Calculated properties

Calculations on the reaction N-H* + BCl3 → N-BCl2* + HCl (first ligand exchange) on AlN(10-10) surface with one NH2 bonded to each topmost Al atom and one H to each topmost N atom (0.93 nm² cell) with transition-state theory on HSE06-D3(BJ)//r2SCAN+rVV10 (remark: r2SCAN+rVV10 missed its lab check on barriers; a lower path may exist; the products lie above the transition state) yield a log10 of the rate constant of crossing the barrier in s⁻¹ (from the adsorbed state, 100 °C) of 10.4, a log10 of the rate constant of crossing the barrier in s⁻¹ (from the adsorbed state, 200 °C) of 10.8, a log10 of the rate constant of crossing the barrier in s⁻¹ (from the adsorbed state, 300 °C) of 11.1 and a log10 of the rate constant of crossing the barrier in s⁻¹ (from the adsorbed state, 400 °C) of 11.3. With GGA-PBEsol, we obtain for SrCu2Ga (R-3m, no. 166) (remark: not checked against measurements) a squared Drude plasma energy (along a) of 46.4 eV² and a squared Drude plasma energy (along c) of 8.78 eV². Calculations on an Ir atom occupying a Ga lattice site in wurtzite gallium(III) nitride (charge +2, no free-carrier scattering, 1e20 defects/cm³) with PBEsol (partly with r2SCAN force constants) + T-matrix and Boltzmann transport (remark: the same calculation in r2SCAN missed its lab check on dopants that give free carriers; the defect's scattering is probably a little low; from a small supercell, whose images affect the defect strongly) yield a lattice thermal conductivity at 300 K (perpendicular to c) of 82.1 W/(m K) and a lattice thermal conductivity at 300 K (along c) of 76.8 W/(m K). Calculations on the initial uptake of bis(tert-butylimido)bis(dimethylamido)molybdenum after the inhibitor butanal (100 Pa; a full layer wherever it stays) on Mo(110) (clean) vs. a-SiO2 (4.1 OH nm⁻²) (precursor at 10 Pa) with transition-state theory on rev-vdW-DF2//r2SCAN+rVV10 (no better than guessing on published processes) (remark: this method missed its lab check on sticking probabilities; first steps on ideal surfaces, not a film's selectivity; one patch of a glass that a learned potential made; the slab has a lower form; this approach missed its lab check on selectivity; uptake on Mo(110) may be too low; uptake on SiO2 may be too high) yield a log10 of the uptake rate on Mo(110) over that on SiO2 (150 °C) of -67.2, a log10 of the uptake rate on Mo(110) over that on SiO2 (250 °C) of -56.5 and a log10 of the uptake rate on Mo(110) over that on SiO2 (350 °C) of -49.3. Calculations on the reaction Al(CH3CH(CH2)CH3)(CH2CHCH2)* → Al(CH3CH(CH2)CH3)* + CH2CHCH2* on Al/Ni-terminated NiAl(110) with harmonic transition-state theory on optB88-vdW//rev-vdW-DF2 (remark: the same calculation in rev-vdW-DF2 missed its lab check on barriers; no saddle was found on the path) yield a log10 of the forward rate constant in s⁻¹ (200 °C) of 8.1, a log10 of the forward rate constant in s⁻¹ (300 °C) of 9.0, a log10 of the forward rate constant in s⁻¹ (400 °C) of 9.6 and a log10 of the backward rate constant in s⁻¹ (300 °C, per site at unit coverages) of 10.5. Calculations on the F + Xe system (two neutral atoms in free space) (lowest electronic state found, classical scattering by the repulsive part of the potential, by centre-of-mass energy) with scalar-relativistic CCSD(T) (remark: not checked against measurements) yield a momentum-transfer cross section (at 100 eV) of 3.31 Å², a momentum-transfer cross section (at 300 eV) of 2.04 Å², a momentum-transfer cross section (at 1000 eV) of 0.994 Å² and a momentum-transfer cross section (at 3000 eV) of 0.461 Å². Calculations on F on O's site in amorphous In-Ga-Zn oxide (In:Ga:Zn = 1:1:2) (Fermi level at the conduction band minimum, against ½F2 and ½O2) with HSE06 (relaxed in HSE06) (remark: a learned potential made the glass; not checked against measurements) yield a standard deviation over sites of the formation energy (charge +1) of 0.26 eV. With GGA-PBEsol, we obtain for LiNbO3 (R3c) (LiNbO3-type structure, in shear on (11-20) along [1-100], other stresses relaxed) (remark: not checked against measurements) an engineering shear strain at the peak stress of 17.5 %. Calculations on Mg-Mo codoped zincblende AlN with 25% and 8.33% of the cations replaced, respectively (stress-free, one quasi-random Al32Mg12Mo4N48 cell) with r2SCAN meta-GGA (remark: not checked against measurements) yield an energy relative to the wurtzite phase of 8.4 meV per formula unit. Calculations on the gas-phase dissociative electron attachment e⁻ + ZrCpF → ZrCp + F⁻ with CCSD(T)//ωB97X-D3(BJ) (remark: not checked against measurements; a ground state's spin is unsure) yield a thermochemical threshold energy at 0 K of 3.66 eV. With GGA-PBEsol, we obtain for polar orthorhombic (Pca21) HfO2 with Ba on 3.12% of the cation sites and compensating vacancies on 1.56% of the O sites ((001) film at +2% biaxial strain, one quasi-random Hf31BaO63 cell, single domain, axis 1 the long one and 3 along the polarization as counted from fluorite) (remark: not checked against measurements) a piezoelectric constant e33 of -2.05 C/m², a piezoelectric constant e31 of -3.11 C/m², a piezoelectric constant e32 of -2.04 C/m², a piezoelectric constant e15 of -0.65 C/m² and a piezoelectric constant e24 of 0.35 C/m². With LAK on r2SCAN geometries, we obtain for the metal with the most spin at interstitial H (charge 0; with a neutral H atom or a hole on O) in amorphous mixed oxide of indium, gallium and zinc in the atomic proportions 1:3:2 (remark: a learned potential made the glass; the isotropic part lacks core polarization; such forms are almost never the stable ones; most sites ionize in HSE06) an isotropic ⁶⁷Zn hyperfine coupling (mean over 8 sites where that is Zn) of -27.0 MHz, an isotropic ⁶⁷Zn hyperfine coupling (lowest of 8 sites where that is Zn) of -58.0 MHz, an isotropic ⁶⁷Zn hyperfine coupling (highest of 8 sites where that is Zn) of 16.0 MHz and a scatter (1σ) of the isotropic ⁶⁷Zn hyperfine coupling (over 8 sites where that is Zn) of 26 MHz.